DFT results

| Crystal | Space group | Case | Theory | Remark | Result |
|---|---|---|---|---|---|
| polar orthorhombic (Pca21) HfO2 with Al on 3.12% of the cation sites and Nb on 3.12% of the cation sites | - | mechanically free, single Hf30AlNbO64 SQS, monodomain, long axis as 1, polarization as 3, sign of P taken from the fluorite reference | PBEsol | not checked against measurements | piezoelectric coefficient d33 -2.0 pm/V; piezoelectric coefficient d31 -4.0 pm/V; piezoelectric coefficient d32 -1.8 pm/V; piezoelectric coefficient d15 -3.7 pm/V; piezoelectric coefficient d24 8.2 pm/V; film piezoelectric modulus d33,f under substrate clamping, along c -3.69 pm/V |
| aqueous conversion of [MoO2(C2H2O3)(OH)(H2O)]⁻ (distorted octahedral, singlet, ligand bound by 1 alcohol O and 1 carboxyl O) to [MoO3(C2H3O3)(H2O)]⁻ (octahedral, singlet, ligand bound by 1 alcohol OH and 1 carboxyl O, protonated at coordinated alcohol O) | - | balanced by liquid water; ligand, in any protonation state: glycolate | PBE0-D3(BJ)/SMD//B3LYP-D4 with no outer waters | not checked against measurements | standard ΔG at 25 °C 25.3 kJ mol⁻¹ |
| second intermediate in the aqueous cleavage of the Si-O bond of Si(OH)2F-OSi(OH)3 (a cluster model of SiO2) by water (helped by NH4⁺) | - | 3 further explicit waters, etchant at 1 mol/L, associative path; at this point: adduct | B3LYP-D4/C-PCM | - | d(Si–O) for the bond to the leaving group 1.724 Å |
| CHNC* → CH* + CN* step on the Si-terminated IrSi(011) surface, indexed with b < a < c | - | - | r2SCAN+rVV10//rev-vdW-DF2 | the same calculation in rev-vdW-DF2 missed its lab check | energy barrier for the surface reaction from the adsorbed initial state 1.05 eV |
| pristine (110) facet of Mo | - | ordered monolayer of the amine C6H7N (R-NH2 → RNH2*, R = phenyl) | BEEF-vdW on rev-vdW-DF2 geometries | this kind of calculation missed its lab check | optimal packing density among 3.58, 4.09 and 4.77 (lowest energy per molecule) 4.77 molecules/nm² |
| gaseous TeCl3 | - | name: tellurium trichloride | r2SCAN-D4//ωB97X-D3(BJ) | this method's mean absolute error is over its lab check's limit | adiabatic electron affinity (EA_a) 3.57 eV |
| Si(100)-(2×1) slab fully F-capped at the dimers, one F per dimer atom | - | etch step (*Si)2(*SiF)Si• + F2(g) → (*Si)2(*SiF)SiF + F(g) (the dangling bond taking F from F2), A = 1.18 nm² per surface cell | RPBE//r2SCAN+rVV10 | not checked against measurements; other bonds change too; the path was followed in a higher electronic state | reaction energy from the separated reactants to the adsorbed products, before desorption -6.85 eV; product desorption energy 3.32 eV |
| thermal ALD of NiAl on Al/Ni-terminated NiAl(110) using NiCl2, AlCl3 and H2 in sequence | - | doses: 10 Pa for 2 s then 100 Pa for 10 s then 100 Pa for 10 s, with 5 s purges | a mean-field microkinetic model on r2SCAN+rVV10//rev-vdW-DF2 (worse than guessing on published processes) | this model missed its lab check; growth from the precursor alone may be false; self-limited growth, off the film's composition; not yet steady | net number of Al atoms deposited per unit area per cycle at 200 °C 0.00 atoms/nm²; net number of Ni atoms deposited per unit area per cycle at 200 °C 0.68 atoms/nm² |
| the gas-phase reaction SiBr3I → SiBr2I + Br | - | - | CCSD(T)//PBE0-D3(BJ) | not checked against measurements | reaction enthalpy at 298 K 359.4 kJ mol⁻¹ |
| reaction Rh(EtCp)* + H* → Rh* + EtCpH* on Rh(111) | - | EtCpH: 1-ethylcyclopentadiene | optB88-vdW//rev-vdW-DF2 | the same calculation in rev-vdW-DF2 missed its lab check; the saddle is only one stage's, and another may be higher; DFT didn't follow the whole path | activation energy relative to the separately adsorbed reactants 1.46 eV |
| bare TiN(100) | - | reaction [C4H7O]* + Ru(PhEt)(Et-chd) → [C4H7O]Ru(PhEt)* + Et-chd (Ru(PhEt)(Et-chd) = (1-ethyl-1,4-cyclohexadiene)(ethylbenzene)ruthenium) at a full inhibitor layer of butanal (bound by butanal → C4H7O* + ½ H2; 5.6 per nm²), less one molecule per cell,, 1.78 nm² cell | r2SCAN+rVV10 | not checked against measurements; the separated products may be too high | E(separated products) − E(separated reactants) 1.91 eV |
| surface reaction C2H5_ads → CH3_ads + CH2_ads on Mo3Si(110), Si termination | - | - | rev-vdW-DF2 | not checked against measurements | ΔE of reaction with adsorbates at infinite separation 0.30 eV |
| LaB6 | Pm-3m | r2SCAN structure | r2SCAN + spin-orbit coupling + Boltzmann transport with a constant mean free path | not checked against measurements | transverse ordinary magnetoresistance Δρ/ρ0 (three-axis mean, B × mean free path = 100 T·nm) 1.1 %; transverse ordinary magnetoresistance Δρ/ρ0 (three-axis mean, B × mean free path = 1000 T·nm) 17 %; longitudinal Lorentz-force magnetoresistance Δρ/ρ0 (three-axis mean, B × mean free path = 100 T nm) 1.2 %; longitudinal Lorentz-force magnetoresistance Δρ/ρ0 (three-axis mean, B × mean free path = 1000 T nm) 16 % |
| gas-phase dissociative ionization e⁻ + SnMe3I → SnMe3⁺ + I + 2 e⁻ | - | - | B2GP-PLYP-D3(BJ)//ωB97X-D3(BJ) | not checked against measurements | thermodynamic threshold (T = 0 K) 9.40 eV |
| oxygen interstitial defect in amorphous In-Ga-Zn oxide of metal composition In:Ga:Zn = 4:1:1 | - | site relaxing to a peroxide at q = 0, d(O–In) = 2.21, 2.24 Å on the first O and 2.16, 2.19, 2.36 Å on the second | HISS | a learned potential made the glass; not checked against measurements, and a related check on crystals missed; a single hole may be bound too weakly; one site in one model; includes a lasting rearrangement of the glass | acceptor level (-/0) below Ec 0.59 eV; double acceptor level (2-/-) below Ec 1.45 eV; acceptor level (-/0) above Ev 2.51 eV; double acceptor level (2-/-) above Ev 1.65 eV |
| P substituting for Sc at the Σ11 (113)[1-10] symmetric tilt grain boundary in L12 Al3Sc | - | substituting for Sc 1.3 Å from the boundary plane, one solute atom per 1.11 nm² | r²SCAN | not checked against measurements; the solute relaxes over 1 Å off that site | impurity segregation energy with respect to a substitutional lattice site in bulk Al3Sc (negative if bound) -1.54 eV |
| surface reaction CH3CHCH2(a) → CH3CHCH(a) + H(a) on the N termination of ε-TaN(10-11) | - | - | RPBE//rev-vdW-DF2 | - | energy barrier for the surface reaction from the adsorbed initial state 0.52 eV; transition-state energy referenced to the vapor-phase reactant -0.43 eV |
| Al2O3 on arsenic-terminated (001) GaAs | - | As atom (bonded to 1 H at 1.51 Å, 1 As at 2.45 Å and 2 Ga at 2.52 to 2.55 Å; 1.6 Å into the GaAs from the interface) in a stack | PBEsol ΔSCF on HSE06 geometries | atoms' shifts narrowly missed their lab check; one small model of the interface | arsenic 3d binding energy minus its average over the interior of the GaAs 1.04 eV; initial-state ΔBE(As 3d) vs. mean line in the GaAs interior 0.87 eV; final-state (relaxation) component of the As 3d chemical shift referenced to the mean peak position inside the GaAs 0.17 eV |
| wz-AlN:Ca,Ti with 4.17% Ca and 4.17% Ti as percentages of all cation sites | - | stress-free, Al44Ca2Ti2N48 SQS supercell, one configuration, monodomain | r2SCAN+rVV10 | not checked against measurements | piezoelectric coefficient e33 1.62 C/m2; piezoelectric coefficient e31 -0.58 C/m2; piezoelectric coefficient e15 -0.31 C/m2; e31,f -1.14 C/m2 |
| 1T-HfS2 | - | Zn dopant on a Hf site (Zn_Hf) | HSE06 | - | closest zinc–sulfur distance, charge state 0 2.28 Å; Zn displacement from the ideal lattice site, charge state 0 0.96 Å; closest zinc–sulfur distance, charge state -2 2.54 Å; Zn displacement from the ideal lattice site, charge state -2 0.02 Å |
| splitting of CCHCC* into co-products CHC* and C2* on the (0001) face of cobalt | - | - | rev-vdW-DF2 | - | transition-state C–C bond length for the bond being broken 1.99 Å; modulus of the imaginary harmonic frequency of the transition structure on a rigid slab 221 cm⁻¹; net Bader charge of the adsorbate at the transition state -1.54 e; ZPE difference between transition state and initial state -0.07 eV |
| BaCuSn2 | Cmcm, orthorhombic | relaxed using the r2SCAN functional, c the shortest axis and b the longest | r²SCAN | - | specific Sharvin conductance, (111) plane 0.415 ×10¹⁵ S/m² |
| the reaction Ru(PF3)5(g) + 15/2 CH3OH(g) → Ru(s) + 15/2 CO(g) + 5 PH3(g) + 15 HF(g) | - | - | ωB97M(2) with measured sublimation enthalpies | the same calculation in ωB97M-V missed its lab check | ΔrH(298 K) 17.26 eV |
| (001)-oriented TiO2/SiO2 superlattice in the rutile structure | - | 2 and 2 cation planes in turn, stress-free, space group P21, the ideal rutile cell's axes a ≤ b | PBEsol | the same calculation in r2SCAN+rVV10 missed its lab check; functionals disagree on whether it's polar; the cell is polar, so this may be a frozen ferroelectric's response; undoped rutile TiO2 comes out much too soft | soft phonon frequency for polarization along a 48 cm⁻¹; polar soft-mode frequency ωSM along b 53 cm⁻¹; soft-mode frequency ωs in the c direction 377 cm⁻¹; proportion of the ionic dielectric response along a arising from the soft phonon 0.97; soft-mode fraction of the ionic dielectric tensor component ε_ion,bb 0.96; c-axis soft-mode contribution normalized to the c-axis ionic dielectric constant 0.80 |